{"formula": "WBaAs₃", "sg": "C2/m", "case": "at p = 1.5 GPa", "xc": "DFT (r2SCAN)", "longest As–neighbour distance in the first coordination sphere [Å]": 2.558, "(V − V0)/V0 [%]": -3.293}
{"formula": "Al₃GaSb₃As", "sg": "Pmm2", "case": "(100) biaxial strain, ε = -1.5%", "xc": "hybrid DFT (HSE06)", "longest As–neighbour distance in the first coordination sphere [Å]": 2.532, "relative change in the (100) interplanar spacing [%]": 0.939}
{"formula": "BAlAs₂", "sg": "Pmm2", "case": "(001) biaxial strain, ε = -3%", "xc": "hybrid DFT (HSE06)", "longest As–neighbour distance in the first coordination sphere [Å]": 2.397, "relative change in the (001) interplanar spacing [%]": 2.265}
{"formula": "Ga3AlPAs3", "sg": "Pmm2", "case": "-1.5% uniaxial strain along [010]", "xc": "DFT (r2SCAN)", "longest As–neighbour distance in the first coordination sphere [Å]": 2.445, "average lateral strain [%]": 0.336}